Calculated properties

When tetragonal LaCoSi (space group I41md) (lattice fixed to that of LaPdSi) is calculated with r2SCAN (remark: without LO-TO splitting), the ω_max(Γ) is 248 1/cm.

We ran r2SCAN on rhombohedral ordered AlP0.6Sb0.4 (space group R3m) ((10-10) in-plane biaxial strain of -4.5%) (remark: without LO-TO splitting) and found that its ω_max(Γ) is 473 1/cm.

We ran HSE06 on trigonal Sn2PbSi (space group P3m1) (at a pressure of 4.5 GPa) and found that its DOS near EF (about ±0.2 eV) is 0.108 states/eV per atom.

When monoclinic InGaBSb3 (space group Cm) is calculated with HSE06 (remark: doubtful: it includes the strain energy of another functional's geometry), the E_form is 0.08 eV atom⁻¹.

When rhombohedral NaAgYInI6 (space group R3) ((0001) in-plane biaxial strain of -1%) is calculated with r2SCAN (remark: without LO-TO splitting), the ω_max(Γ) is 160 1/cm.

When tetragonal YRuPdSi2 (space group I-4m2) is calculated with PBEsol, the stiffness matrix element C33 is 273.5 GPa, the stiffness matrix element C44 is 91.27 GPa, the direction-averaged Drude plasma frequency is 4.168 eV, the basal-plane Drude plasma energy ħω_p is 3.630 eV, the bare c-axis plasma frequency ωp,c is 5.076 eV and the ρ × λ (directional average) is 15.26 10⁻¹⁶ Ω m².

We ran SCAN+rVV10 on orthorhombic ordered KCl0.2I0.8 (space group Immm) (remark: doubtful: it includes the strain energy of another functional's geometry) and found that its E_form is -1.91 eV atom⁻¹.

We ran r2SCAN on tetragonal LuCoIrGe2 (space group I-4m2) ((001)-plane biaxial strain: +1.5%, cell clamped out of plane) (remark: without LO-TO splitting) and found that its ω_max(Γ) is 290 1/cm.

When V2CAs2 (space group C2/m) is calculated with r²SCAN+D3(BJ), the DOS near EF (about ±0.4 eV) is 0.592 states/eV per atom.

We ran r2SCAN on orthorhombic LaLu3O6 (space group Pmn21) and found that its ε∞ (isotropic average) is 4.572 and its long-wavelength refractive index n∞ averaged over polarisation directions is 2.138.

We ran PBEsol on orthorhombic MgGa2PbN4 (space group Pmm2) and found that its frequency of the lowest Γ-point optical mode (negative values denote imaginary frequencies) is 96.85 1/cm.

When triclinic CaAl2SeTe3 (space group P1) is calculated with PBEsol (remark: doubtful: the cells may differ in a second way, such as a distortion that only some of them made, so their differences needn't come from the stated change; without LO-TO splitting), the ω_max(Γ) is 362 1/cm.